Simulation summary

At the r2SCAN level, FeIr5 (space group C2/m, monoclinic) shows a modulus of rigidity of 189 GPa and a modulus of elasticity in tension of 476 GPa.
At the r2SCAN level, Ni2Bi3 (space group R-3c, rhombohedral) shows a modulus of rigidity of 35 GPa and a modulus of elasticity in tension of 92 GPa.
At the r2SCAN level, Ti7TaC8 (space group Fm-3m, cubic) shows a modulus of rigidity of 206 GPa and a modulus of elasticity in tension of 494 GPa.
At the r2SCAN+U level, Sr2VO3 (space group P-3m1, trigonal) shows a modulus of rigidity of 73 GPa and a modulus of elasticity in tension of 181 GPa.
According to PBEsol, Nb2AlB6 (space group P6/mmm, hexagonal) has a modulus of rigidity of 160 GPa and a modulus of elasticity in tension of 395 GPa.
According to r2SCAN, Sr3In4O9 (space group R32) has a modulus of rigidity of 43 GPa and a modulus of elasticity in tension of 115 GPa.
According to r2SCAN+rVV10, 1T'-TaTe2 (space group C2/m) has a modulus of rigidity of 26 GPa and a modulus of elasticity in tension of 65 GPa.
According to r2SCAN+rVV10, WGeAs (space group C2/m) has a modulus of rigidity of 115 GPa and a modulus of elasticity in tension of 282 GPa.
At the r2SCAN level, Nb2MoB2 (space group P4/mbm, tetragonal) shows a modulus of rigidity of 197 GPa and a modulus of elasticity in tension of 476 GPa.
At the r2SCAN level, La3Rh2 (space group R-3, rhombohedral) shows a modulus of rigidity of 11 GPa and a modulus of elasticity in tension of 32 GPa.
At the r2SCAN+rVV10 level, TiGeTe4 (space group P2/m, monoclinic) shows a modulus of rigidity of 14 GPa and a modulus of elasticity in tension of 36 GPa.
At the r2SCAN level, Ca2Pd2Bi (space group Fdd2, orthorhombic) shows a modulus of rigidity of 19 GPa and a modulus of elasticity in tension of 52 GPa.